Simulation summary

cubic lanthana [Ia-3], Ru interstitial / r2SCAN meta-GGA / distance from the Ru atom to its nearest neighbour, O (charge +5): 1.98 Å / distance from the Ru atom to its nearest neighbour, O (charge +4): 1.98 Å / distance from the Ru atom to its nearest neighbour, O (charge +3): 2.12 Å / distance from the Ru atom to its nearest neighbour, O (charge +2): 2.22 Å / distance from the Ru atom to its nearest neighbour, O (charge +1): 2.24 Å / distance from the Ru atom to its nearest neighbour, O (charge 0): 2.15 Å